| Compound | Space group | Functional | Work function Φ [eV] |
|---|---|---|---|
| (210)-oriented orthorhombic HfTiSb surface | #62 | DFT-r2SCAN | 3.88 |